NiBiIn₄ (P4/mmm, tetragonal) was studied in WC, where its mean atomic volume equals 25 Å3/atom. Within DFT (PBEsol), Mn2CoAl (F-43m) (+3% biaxial strain in the (110) plane, other dimensions held) (remark: doubtful) is found to have a calculated VBM–CBM gap of 0.0 eV.